Calculated properties

Formula; Functional; Shortest B–Al bond length between adsorbate and surface [Å]; Shortest B–Ru bond length between adsorbate and surface [Å]
atomic B adsorbed on Al-terminated RuAl(100); rev-vdW-DF2; 2.16; 2.34